Calculated properties

CdZnS2 (Cm) / PBEsol / volume per atom 21.7 Å3/atom